DFT results

CaZn$_3$O$_4$ (space group Cm) was studied in r2SCAN meta-GGA, where its mass density equals 4.78 g cm⁻³, its E$_{compound}$ − E$_{competing}$ phases equals 100 meV atom⁻¹ and its cohesive energy E$_c$ equals 4.16 eV/atom.

SrW2O7 (space group P4/mmm) was studied in r2SCAN meta-GGA, where its mass density equals 6.54 g cm⁻³, its E$_{compound}$ − E$_{competing}$ phases equals 237 meV atom⁻¹ and its cohesive energy E$_c$ equals 6.18 eV/atom.